Calculated properties

Within r²SCAN, TaNiP2 [Pnma] is found to have a shortest Ni–P distance of 2.26 Å and a shortest Ta–P distance of 2.51 Å.
MnFeCuGe2 [Pmma] was studied in r²SCAN, where its shortest Fe–Ge distance equals 2.38 Å, its shortest Mn–Ge distance equals 2.49 Å and its closest Cu–Cu contact distance equals 2.54 Å.
Within r²SCAN, Na2CdPuS4 [P2/m] is found to have a shortest Pu–S distance of 2.68 Å, a shortest Cd–S distance of 2.73 Å and a shortest Na–S distance of 2.83 Å.
Within r²SCAN, SrPt6B2 [P6/mmm] is found to have a shortest Pt–B distance of 2.14 Å and a shortest Sr–Pt distance of 3.13 Å.
Na2HgPb [Cmcm] was studied in r²SCAN, where its shortest Hg–Pb distance equals 2.93 Å and its shortest Na–Pb distance equals 3.26 Å.
Within r²SCAN+rVV10, Cs3PaTe8 [I-42m] is found to have a closest Te–Te contact distance of 2.76 Å, a shortest Pa–Te distance of 3.05 Å and a shortest Cs–Te distance of 3.69 Å.
Within r²SCAN+U, miguelromeroite (Mn5(HAsO4)2(AsO4)2·4H2O) is found to have a shortest H–O distance of 0.97 Å, a shortest As–O distance of 1.67 Å and a shortest Mn–O distance of 2.12 Å.
Ti2Fe12P7 [P-6] was studied in r²SCAN, where its shortest Fe–P distance equals 2.15 Å and its shortest Ti–P distance equals 2.70 Å.